First-principles data

We ran r²SCAN on Ni substituting for Al (13-fold site) in Ru5Al6 (space group C2/m) (1 in 18) and found that its a-axis length is 7.287 angstrom, its b-axis length is 12.47 angstrom, its c is 4.184 angstrom, its average distance from the dopant site to its 13 nearest neighbors is 2.733 angstrom and its relative variation of the volume per atom is -0.704 %.
We ran HSE06 on NaInTiF₆ (space group P312) and found that its calculated largest spacing between adjacent energy levels near the Fermi level is 4.147 eV and its calculated HOMO-LUMO energy gap ΔE_HL is 4.147 eV.
We ran HSE06 on a neutral Sc vacancy in MgYSc2Cu4 (space group R-3m) (32-atom cell) and found that its mean density of states in a window of roughly ±0.4 eV centred on E_F is 0.536 states/eV per atom.
We ran r2SCAN+SOC on Ta₂Rh₂In (space group I4/mmm) (remark: doubtful: it includes the strain energy of another functional's geometry) and found that its E_form is -0.48 eV/atom.
When the (11-20) surface of Mg2SeTe (space group R3m) (15.3 Å film) is calculated with HSE12 (remark: doubtful: it includes the strain energy of another functional's geometry), the γ_surf is 0.36 J m-2.
We ran PBEsol on the (110) surface of HfZr4Ag (space group P4/mmm) (6.6 Å film) and found that its work function Φ is 3.87 eV.
When the (001) surface of Ru2CoAl2 (space group I4/mmm) (14.0 Å film) is calculated with PBEsol, the calculated band-gap energy is 0.00 eV.
When SnGe₇Si₄ (space group Pm) is calculated with r²SCAN, the E_form is 0.04 eV/atom.
When Nb-site Pd (PdNb) in ferroelectric LiNbO₃ (site fraction 1/8) is calculated with HSE06 (remark: doubtful: it includes the strain energy of another functional's geometry), the substitution energy is 11.50 eV.
When the Sr₂Ti₂AsSbOF₂ (100) surface (space group I4mm) (film 8.1 angstroms in thickness) is calculated with HSE06 (remark: doubtful: it includes the strain energy of another functional's geometry), the γ_surf is 0.92 J m-2.
We ran HSE06 on the (11-20) surface of Fe2Co3Pd3 (space group P3m1) (6.6 Å film) (remark: doubtful: it includes the strain energy of another functional's geometry) and found that its γ_surf is 1.83 J m-2.
When the (100) surface of HfSnGe2O8 (space group Imm2) (9.8 Å film) is calculated with r²SCAN, the EA is 5.79 eV.
We ran r²SCAN on Zn₃Sn₅O₈ (space group P4mm) (remark: doubtful: it includes the strain energy of another functional's geometry) and found that its E_form is -1.29 eV/atom.
When the Co₃Al₄ (0001) surface (space group R3̄m) (film 6.4 angstroms in thickness) is calculated with LDA, the mean density of states in a window of roughly ±0.2 eV centred on E_F is 0.625 states/eV per atom.
We ran PBEsol on Ca₃Hf₂TiIr₃Ga₃ (space group Imm2) and found that its average volume per atom is 17.0 Å³ per atom.
We ran r²SCAN on Sn substituting for Si in Sc3MnAl3Si2 (space group P31m) (1 in 6) (remark: not the ground state; doubtful: the cells may differ in a second way, such as a distortion that only some of them made, so their differences needn't come from the stated change) and found that its substitution energy is 0.78 eV.